DFT results

Q: What does HSEsol give for the (10-10) surface plane of wurtzite BN (t_film = 6.6 Å)?
A: The EA is 0.98 eV.
Measurements on BN (cubic, F-43m) find an electron affinity of -0.3 eV.

Q: What does PET-OMat-S+D3(BJ) (machine-learned potential) give for Bi3SbI12 (R3)?
A: The polycrystalline shear modulus in the Voigt-Reuss-Hill approximation is 6.89 GPa, the Hill Young's modulus E_H is 17.07 GPa, the Γ-point frequency of the computational cell's topmost phonon branch is 160.1 cm-1 and the mixing energy relative to BiI₃ and SbI₃ in the R-3 structure is 0.465 meV per atom.

Task: estimate the PBEsol result for Hf(Y) in M'-YTaO₄ (substituted fraction x = 1/4).
Answer: lattice parameter a 5.056 Å, lattice parameter b 5.349 Å, lattice parameter c 5.244 Å, ⟨d_NN⟩ (dopant site, 8-fold coordination) 2.198 Å and ΔV/V (per-atom volumes) -3.076 %

Task: estimate the PET-OMat-S (machine-learned potential) result for MoGeSi (I4mm).
Answer: elastic modulus C44 146.4 GPa, Poisson's ratio (Voigt–Reuss–Hill average) 0.183, v_L (polycrystal) 6.930 km s⁻¹, polycrystalline shear wave velocity 4.315 km s⁻¹ and Debye temperature derived from elastic moduli 581.3 K

Q: What does r2SCAN+rVV10 give for the (100) surface of Al5P2As3 (I-4m2) (5.9 Å film)?
A: The EA is 5.16 eV.

Task: estimate the PBEsol result for a film, in (100) orientation, of GaAl₂As₃ (film thickness ~10 Å, {110}-oriented with respect to the parent cubic axes, P in place of the outermost As).
Answer: EA 4.56 eV

Q: What does PBEsol give for Fe substituting for Mo in a sheet of MoSe2 (under +0.5% of biaxial strain in its plane, 1 in 12)?
A: The net magnetic moment of the simulation cell (spin only) is 2 Bohr magnetons and the maximum local spin moment is 1.339 Bohr magnetons.

Task: estimate the PBE result for Ru₂IrCuAl₄ (#47).
Answer: mean density of states in a window of roughly ±0.4 eV centred on E_F 0.293 states/eV per atom